DFT results

Formula & System & Functional & Remark & (+/0) thermodynamic transition level below the conduction band edge [eV] & (0/-) thermodynamic transition level below the conduction band edge [eV] & (+/0) thermodynamic transition level above the valence band edge [eV] & (0/-) thermodynamic transition level above the valence band edge [eV] \\
\hline
N on O's site in amorphous InGaZnO4 of low density (4.75 g/cm³) & at an O site originally bonded to Ga at 1.80 Å, Zn at 1.91 Å, Zn at 2.10 Å & DD-PBE0 & a learned potential made the glass; not checked against measurements, and a related check on crystals missed; a single hole may be bound too weakly; one site in one model & 2.09 & 1.08 & 2.16 & 3.18 \\